Simulation summary

Formula	Space group	System	Functional	Remark	Result	lab value
AlGeTe3	P-31m	-	rev-vdW-DF2	-	hole effective mass mh* harmonically averaged over directions 0.309 m_0	-
WIr5Pd2	Fmmm	-	MACE-MPA-0 (machine-learned potential)	without LO-TO splitting	top zone-centre optical mode 199 cm-1	-
Cu2NF	I41/amd	-	r2SCAN	-	calculated E_gap 0.00 eV	-
Tl2NbO3F	I4mm	-1% [100] uniaxial strain	r2SCAN	-	calculated Eg (direct) 2.935 eV	-
HfN	P63/mmc	started as P63/mmc	PBEsol	-	near-Fermi-level density of states (DOS, window half-width ≈ 0.2 eV) 0.256 states/eV per atom; G_VRH 173.7 GPa; Hill Young's modulus EH 433.0 GPa; single-crystal elastic constant C11 552.9 GPa; single-crystal elastic constant C12 155.0 GPa; single-crystal elastic constant C13 140.9 GPa	HfN (cubic, Fm-3m): shear modulus 202 GPa; HfN (rock salt, Fm-3m): Young's modulus 411 GPa
ReCoIn	I4mm	-	MACE-MPA-0 (machine-learned potential)	-	single-crystal elastic constant C44 63.37 GPa; isotropic Poisson ratio (VRH) 0.318; polycrystalline longitudinal sound velocity 4.294 km s⁻¹; polycrystalline transverse sound velocity 2.219 km s⁻¹; Debye temperature derived from elastic moduli 300.3 K	-
trigonal BaSi2	P-3m1	ε_biax = -0.75% in the (11-20) plane	r2SCAN	-	near-Fermi-level density of states (DOS, window half-width ≈ 0.2 eV) 0.296 states/eV per atom; Fermi velocity averaged over the Fermi surface 5.784 10⁵ m/s; ΔE vs. the undeformed cell 1.074 meV/atom; mean in-plane normal stress in the tension-positive convention -0.854 GPa	-
rock-salt LuBi	-	-0.5% [001] uniaxial strain	PBEsol	without LO-TO splitting	top zone-centre optical mode 124 cm-1	-
BaSrRhH5	Imm2	-2.4% [100] uniaxial strain	MS2	-	atomic volume 14.7 Å3/atom	-
Ga2AlP3	Cm	pressure: 3 GPa	PBEsol+D3	doubtful	electron effective mass 0.28 m_0	-
Al3N2P	Cmc21	-	r2SCAN	-	formation energy -1.22 eV atom⁻¹	-
MgNi8	I4/mmm	-	r2SCAN	-	atomic volume 11.1 Å3/atom	-
In2Ti2O7	C2/m	ε_biax = -1% in the (001) plane	B1WC	-	calculated Eg (direct) 4.727 eV	-
PbZrO3	Amm2	-	GW (G0W0 from HSE06)	-	calculated Eg (direct) 4.303 eV	-
Sr2Rh2Pt	Immm	on the lattice of Sr2Rh2Ni	PBEsol	-	near-Fermi-level density of states (DOS, window half-width ≈ 0.2 eV) 0.848 states/eV per atom	-
Ir3AlCu2	P4mm	-	r2SCAN	-	near-Fermi-level density of states (DOS, window half-width ≈ 0.2 eV) 0.737 states/eV per atom	-